Computed values

r²SCAN on HSE06 geometries predicts that the nitrogen–vacancy pair (N_Si–V_Si) in diamond cubic silicon (charge 0, spin 1/2, about Cs symmetry, nucleus: Si with 4 Si at 2.36 Å, 3.8 Å from the atom with the most spin) has a net unpaired spin inside the atomic Voronoi polyhedron of 0.037 electrons.